Calculated properties

Crystal, Symmetry, System, Method, Length of the Be–S bond at the defect center in a supercell of 64 lattice sites with single-k-point sampling [Å]
CuAu-I ordered InGaAs2, P-4m2, "Be on Ga's site next to S on As's site, In and Ga in alternate (001) planes (the real alloy is mostly random), charge 0, Cs symmetry", RPBE at r2SCAN's lattice, 2.234